First-principles data

crystal & case & functional & remark & result \\
\hline
amorphous SiO2 with 4.1 OH per nm² & reaction O-H* + AlMe3 → O-AlMe2* + CH4 (AlMe3 = trimethylaluminium) at a full inhibitor layer of (dimethylamino)trimethylsilane (bound by SiMe3(NMe2) + H* → SiC3H9* + C2H7N; 2.8 per nm²), 1.45 nm² cell & HSE06-D3(BJ)//r2SCAN+rVV10 & not checked against measurements; one patch of a glass that a learned potential made; the slab has a lower form & transition-state level, with the zero of energy at the separated reactants 0.59 eV; activation barrier from the adsorbed state 1.20 eV; ΔE‡ shift of the TS level by the inhibitor (inhibited − uninhibited, best site on each) 1.47 eV; energy change of reaction from isolated reactants to adsorbed products -1.51 eV; ΔE_r for non-interacting reactants going to non-interacting products -1.63 eV \\
amorphous Si3N4 surface with 4.3 NH2 nm⁻² and 4.3 NH nm⁻² & reaction [C5H7O2]* + MoOF4 → F* + [C5H7O2]MoOF3 at a full inhibitor layer of acetylacetone (enol) (bound by Hacac + NH2* → C5H7O2* + NH3; 3.4 per nm²), 1.16 nm² cell & rev-vdW-DF2//r2SCAN+rVV10 & not checked against measurements; its edge-sharing tetrahedra may be unusually reactive; one patch of a glass that a learned potential made; the slab has a lower form & transition-state level, with the zero of energy at the separated reactants 2.10 eV; activation barrier from the adsorbed state 3.22 eV; energy change of reaction from isolated reactants to adsorbed products -0.50 eV; ΔE_r for non-interacting reactants going to non-interacting products -0.74 eV \\
amorphous HfO2 with 6.7 OH per nm² & reaction [C2H3O2]* + Ru(tmm)(CO)3 → [C2H3O2]Ru(tmm)(CO)2* + CO (Ru(tmm)(CO)3 = tricarbonyl(trimethylenemethane)ruthenium) at a full inhibitor layer of acetic acid (bound by AcOH + OH* → C2H3O2* + H2O; 6.7 per nm²), 1.19 nm² cell & HSE06-D3(BJ)//r2SCAN+rVV10 & not checked against measurements; an unconfirmed saddle; one patch of a glass that a learned potential made & transition-state level, with the zero of energy at the separated reactants 1.32 eV; activation barrier from the adsorbed state 1.97 eV \\
W(110) (clean surface) & reaction HfCp(NMe2)3 → Hf(C5H5)(NMe2)2* + NMe2* (HfCp(NMe2)3 = (cyclopentadienyl)tris(dimethylamido)hafnium) at a full inhibitor layer of HCOOH (bound by HCOOH → CHO2* + ½ H2; 7.4 per nm²), 1.48 nm² cell & rev-vdW-DF2//r2SCAN+rVV10 & not checked against measurements; from a constrained structure, not a true saddle; the inhibitors move aside, over an unknown barrier & transition-state level, with the zero of energy at the separated reactants 4.12 eV; activation barrier from the adsorbed state 4.82 eV; ΔE‡ shift of the TS level by the inhibitor (inhibited − uninhibited, best site on each) 6.50 eV \\
Ru(0001) (clean surface) & reaction C4H7O* + H2 → butanal + H* at a full inhibitor layer of butanal (bound by butanal → C4H7O* + ½ H2; 3.8 per nm²), 1.57 nm² cell & r2SCAN+rVV10 & this method missed its lab check on layers' densities and losses & transition-state level, with the zero of energy at the separated reactants -0.33 eV; highest barrier measured from an on-path minimum 0.37 eV; energy change of reaction from isolated reactants to adsorbed products -0.39 eV; ΔE_r for non-interacting reactants going to non-interacting products 0.85 eV; energy of the separated products relative to the separated reactants, with surface annealing 0.67 eV; desorption energy E_des of the gas-phase product 1.23 eV \\
amorphous Al2O3 with 7.2 OH per 100 Å² of surface & reaction Hf(OiPr)4 → Hf(OiPr)3* + OiPr* (Hf(OiPr)4 = tetraisopropoxohafnium), 2.22 nm² cell & ωB97M-V//r2SCAN+rVV10 & r2SCAN+rVV10 missed its lab check on barriers; a higher saddle may lie on the way; an unconfirmed saddle; one patch of a glass that a learned potential made; other bonds change too; the saddle may be that of another motion; the slab has a lower form & transition-state level, with the zero of energy at the separated reactants -2.93 eV \\